C8H13NO3S (P2_1, monoclinic); r²SCAN+rVV10 shifted to the HSE06 gap; RI at 589 nm (almost normal to the bc plane) 1.63; refractive index nb at 589 nm 1.65; refractive index n for 589 nm light polarised at 5° to the c axis 1.70
NaSm3GeS7 (P6_3, hexagonal); r²SCAN shifted to the HSE06 gap; ordinary refractive index at 589 nm 2.65; refractive index at 589 nm for light polarized along c 2.68
NdSm3S6 (P2_1/m, monoclinic); r²SCAN+rVV10 shifted to the HSE06 gap; refractive index for 589 nm light polarised parallel to the a-axis 2.69; refractive index nb at 589 nm 2.72; refractive index n for 589 nm light polarised normal to (001) 2.73
Zn2Sn3O8 (P6_3mc, hexagonal); r²SCAN shifted to the HSE06 gap; ordinary refractive index at 589 nm 1.99; refractive index at 589 nm for light polarized along c 1.91
C11H9BrO4 (P2_1, monoclinic); r²SCAN+rVV10 shifted to the HSE06 gap; index of refraction at 589 nm along a principal axis tilted 20° from a 1.66; refractive index nb at 589 nm 1.87; refractive index n for 589 nm light polarised at 26° to the c axis 2.56
Sr6Co4O13 (C2/m, monoclinic); r²SCAN+U shifted to the HSE06 gap; refractive index for 589 nm light polarised parallel to the a-axis 2.52; refractive index at 589 nm for light polarized along c 3.09; refractive index nb at 589 nm 3.29
Am(CN2)Cl (P2_1/m, monoclinic); r²SCAN shifted to the HSE06 gap; refractive index n for 589 nm light polarised at 4° to the c axis 2.53; refractive index nb at 589 nm 2.69; RI at 589 nm (almost normal to the bc plane) 3.27
TlCr(SO4)2 (C2/m, monoclinic); r²SCAN+U shifted to the HSE06 gap; RI at 589 nm (almost normal to the bc plane) 1.74; refractive index nb at 589 nm 1.76; refractive index n for 589 nm light polarised at 8° to the c axis 1.77
C18H10FeN6Pd (Pnnm, orthorhombic); r²SCAN+rVV10 shifted to the HSE06 gap; refractive index for 589 nm light polarised parallel to the a-axis 2.07; refractive index nb at 589 nm 1.97; refractive index at 589 nm for light polarized along c 1.76
C16H11CdIN2O (P-1, triclinic); r²SCAN+rVV10 shifted to the HSE06 gap; index of refraction at 589 nm along a principal axis tilted 45° from a 1.72; index of refraction at 589 nm along a principal axis tilted 29° from b 2.05; refractive index n for 589 nm light polarised at 29° to the c axis 2.73
Ba2TbWO6 (C2/m, monoclinic); r²SCAN+U shifted to the HSE06 gap; n (λ = 589 nm, E nearly ⊥ ab) 2.24; index of refraction at 589 nm along a principal axis tilted 5° from b 2.32; index of refraction at 589 nm along a principal axis tilted 10° from a 2.33
Cs3PuCl7 (Cm, monoclinic); r²SCAN+rVV10 shifted to the HSE06 gap; index of refraction at 589 nm along a principal axis tilted 20° from a 1.74; refractive index nb at 589 nm 1.74; refractive index n for 589 nm light polarised at 41° to the c axis 1.80
LiPr4CuO8 (Cmmm, orthorhombic); r²SCAN shifted to the HSE06 gap; refractive index for 589 nm light polarised parallel to the a-axis 2.24; refractive index nb at 589 nm 2.12; refractive index at 589 nm for light polarized along c 2.25
LiNd2HO3 (Immm); r²SCAN shifted to the HSE06 gap; refractive index for 589 nm light polarised parallel to the a-axis 2.18; refractive index nb at 589 nm 2.15; refractive index at 589 nm for light polarized along c 2.27
NaMg2NpO6 (R3, rhombohedral); r²SCAN shifted to the HSE06 gap with spin–orbit coupling; ordinary refractive index at 589 nm 2.11; refractive index at 589 nm for light polarized along c 2.06
Ba2YHO3 (P4/nmm, tetragonal); r²SCAN shifted to the HSE06 gap; ordinary refractive index at 589 nm 1.94; refractive index at 589 nm for light polarized along c 1.98
SrGa4O7 (C2/c, monoclinic); r²SCAN shifted to the HSE06 gap; index of refraction at 589 nm along a principal axis tilted 16° from a 1.73; refractive index nb at 589 nm 1.74; refractive index n for 589 nm light polarised at 32° to the c axis 1.75
MnSe (P4/nmm, tetragonal); r²SCAN+rVV10 shifted to the HSE06 gap; ordinary refractive index at 589 nm 2.85; refractive index at 589 nm for light polarized along c 2.47; vs observed: MnSe (Fm-3m): refractive index 3.12 (at 589 nm), refractive index 2.83 (extrapolated to infinite wavelength)
InGa2CrSe6 (C2/c, monoclinic); r²SCAN shifted to the HSE06 gap; index of refraction at 589 nm along a principal axis tilted 4° from a 3.41; index of refraction at 589 nm along a principal axis tilted 16° from b 3.49; refractive index n for 589 nm light polarised at 18° to the c axis 3.56
Mg30NiNbO32 (P4/mmm, tetragonal); r²SCAN+U shifted to the HSE06 gap; ordinary refractive index at 589 nm 1.69; refractive index at 589 nm for light polarized along c 1.74
RbAs2Se4 (P-1); r²SCAN+rVV10 shifted to the HSE06 gap; index of refraction at 589 nm along a principal axis tilted 25° from b 2.96; refractive index n for 589 nm light polarised at 38° to the c axis 4.03; index of refraction at 589 nm along a principal axis tilted 25° from a 4.44
Li5SbS (P4/mmm); r²SCAN shifted to the HSE06 gap; ordinary refractive index at 589 nm 2.73; refractive index at 589 nm for light polarized along c 2.67
Li2BaPtCl8 (P-1, triclinic); r²SCAN+rVV10 shifted to the HSE06 gap; refractive index n for 589 nm light polarised at 25° to the c axis 2.01; index of refraction at 589 nm along a principal axis tilted 42° from b 2.05; index of refraction at 589 nm along a principal axis tilted 34° from a 2.10
CuNi3O4 (Cmmm, orthorhombic); r²SCAN+U shifted to the HSE06 gap; refractive index for 589 nm light polarised parallel to the a-axis 2.54; refractive index nb at 589 nm 2.29; refractive index at 589 nm for light polarized along c 2.55
K2UO2(C2O4)(SO4)·3H2O (P-1, triclinic); r²SCAN+U shifted to the HSE06 gap; index of refraction at 589 nm along a principal axis tilted 37° from a 1.59; n (λ = 589 nm, E nearly ⊥ ab) 1.60; index of refraction at 589 nm along a principal axis tilted 30° from b 1.63
Na4Sc3AlS8 (R-3m, rhombohedral); r²SCAN shifted to the HSE06 gap; ordinary refractive index at 589 nm 2.56; refractive index at 589 nm for light polarized along c 2.32
LiAsSe2 (Cc, monoclinic); r²SCAN shifted to the HSE06 gap; refractive index nb at 589 nm 3.16; index of refraction at 589 nm along a principal axis tilted 44° from a 3.16; refractive index n for 589 nm light polarised at 21° to the c axis 3.79
Ce2NpHfN6 (P21/c); r²SCAN shifted to the HSE06 gap; n (λ = 589 nm, E nearly ⊥ ab) 4.12; refractive index nb at 589 nm 4.26; index of refraction at 589 nm along a principal axis tilted 6° from a 4.41
CuAlS2 (P-4m2, tetragonal); r²SCAN shifted to the HSE06 gap; ordinary refractive index at 589 nm 2.45; refractive index at 589 nm for light polarized along c 2.53; vs observed: CuAlS2 (chalcopyrite, I-42d): refractive index 2.4
Ag3ZrBr7 (Cm, monoclinic); r²SCAN+rVV10 shifted to the HSE06 gap; refractive index n for 589 nm light polarised at 13° to the c axis 2.16; refractive index nb at 589 nm 2.19; index of refraction at 589 nm along a principal axis tilted 25° from a 2.23
MnN2F2 (C2/m); r²SCAN+rVV10 shifted to the HSE06 gap; refractive index nb at 589 nm 1.43; index of refraction at 589 nm along a principal axis tilted 19° from a 1.43; refractive index n for 589 nm light polarised at 15° to the c axis 1.54
C24H24FeN6O2Se2 (P-1, triclinic); r²SCAN+rVV10 shifted to the HSE06 gap; index of refraction at 589 nm along a principal axis tilted 40° from a 1.57; refractive index n for 589 nm light polarised at 44° to the c axis 1.89; index of refraction at 589 nm along a principal axis tilted 26° from b 2.13